Simulation summary

ZrPu$_{2}$Rb$_{2}$Se$_{6}$ in C2/m by r2SCAN+rVV10 => electrons per atom (filled shells, Se 4p) 4.7, band centre from the valence band top (filled shells, Se 4p) -2.74 eV
PdCs$_{2}$BrCl$_{3}$ in Amm2 by r2SCAN+rVV10 => nearest neighbours (Pd–Cl) 2.32 Å, nearest neighbours (Pd–Br) 2.45 Å, nearest neighbours (Cs–Cl) 3.49 Å
V$_{6}$YGe$_{6}$ in P6/mmm by DFT-r2SCAN => shear modulus 110 GPa, Young's modulus 268 GPa, Poisson ratio 0.21, density 6.92 g/cm³, hydrostatic bulk modulus 156 GPa, universal anisotropy index 0.01
Sn$_{3}$GaBa$_{2}$ in Pmm2 by DFT-r2SCAN => volume 34.1 Å³/atom
TlCdO$_{5}$P in C2/c by r2SCAN shifted to the HSE06 gap => refractive index at 589 nm (nearly perpendicular to the bc plane) 1.85, refractive index at 589 nm (along b) 1.96, refractive index at 589 nm (at 5° from c) 1.97
Nb$_{4}$Ta$_{3}$Zr in P4/mmm by DFT-r2SCAN => states at the Fermi level 1.53 per eV per atom
Ga$_{4}$Ni in Im$\bar{3}$m by DFT-r2SCAN => wavelength (dip in reflectance) 650 nm, reflectance (dip in reflectance) 70 %
SrY5S6 in C2/m by DFT-r2SCAN => nearest neighbours (Y–S) 2.74 Å, nearest neighbours (Sr–S) 2.86 Å
Zn$_{2}$V$_{3}$C in P4$_{1}$32 by DFT-r2SCAN => mean Bader basin volume (V) 10.4 Å³, mean Bader basin volume (Zn) 14.5 Å³, mean Bader basin volume (C) 11.2 Å³
Sc8PSe4S3 in R-3m by DFT-r2SCAN => elastic constant (C11) 161 GPa, elastic constant (C12) 56.4 GPa, elastic constant (C13) 64.2 GPa, elastic constant (C33) 157 GPa, elastic constant (C44) 73.3 GPa, elastic constant (C14) -25.1 GPa
CoIr in C2/m by DFT-r2SCAN => field gradient Vzz (Co) -1.86 ×10²¹ V/m², field gradient's asymmetry (Co) 0.25, quadrupole coupling size (Co) 18.9 MHz, highest NQR line (Co) 4.03 MHz
SnTi$_{2}$Sc in Cmcm by DFT-r2SCAN => states at the Fermi level 0.63 per eV per atom